Computed values

crystal	system	functional	result
the second transition state in the aqueous oxidation of the In-As bond of In(OH)2(H2O)-AsH2 (a cluster model of InAs) by H2O2 with H3O⁺	3 further explicit waters, etchant at 1 mol/L, its parts already together, multistep oxidation; at this point: In-O forms	ωB97M-V/SMD//B3LYP-D4	Wiberg bond index of the In–As bond to the leaving group 0.60; IAO-derived charge of the indium center 1.44 e; IAO charge on the leaving As 0.80 e; forming-bond In–O Wiberg index 0.10
first TS of acid hydrolysis of the In–As bond of In(OH)₂(H₂O)–AsH₂ (InAs cluster model) with H₃O⁺ in aqueous solution	no further explicit waters, etchant at 1 mol/L, hydrolysis; at this point: 2 H transfers	ωB97M-V/SMD//B3LYP-D4	Wiberg bond index of the In–As bond to the leaving group 0.81; IAO-derived charge of the indium center 1.46 e; IAO charge on the leaving As 0.11 e
the second transition state in the aqueous oxidation of the In-As bond of InCl2(H2O)-AsH2 (a cluster model of InAs) by H2O2	3 further explicit waters, etchant at 1 mol/L, multistep oxidation; at this point: In-As breaks	ωB97M-V/SMD//B3LYP-D4	Wiberg bond index of the In–As bond to the leaving group 0.22; IAO-derived charge of the indium center 1.26 e; IAO charge on the leaving As 0.63 e